Calculated properties

With rev-vdW-DF2, we obtain for atomic S on the Si/Ti-terminated Ti5Si3(0001) surface (2.1 S atoms/nm², most stable site) a height of S above the clean surface's top atoms of 1.44 Å, a distance from S to the nearest Ti of 2.39 Å and a Bader charge of S of -1.03 e.